{"compound": "Ga3PAsSb", "space_group": "Cm", "method": "GGA-PBEsol", "calculated min. direct gap [eV]": 0.344}